{"compound": "BaLaNi3As3O", "space_group": "P4/nmm, no. 129", "method": "DFT (r2SCAN)", "plasma frequency anisotropy ωp,mid/ωp,min": 12.4}
{"compound": "CsCu4P2", "space_group": "R-3m, no. 166", "method": "DFT (r2SCAN)", "plasma frequency anisotropy ωp,mid/ωp,min": 15.4}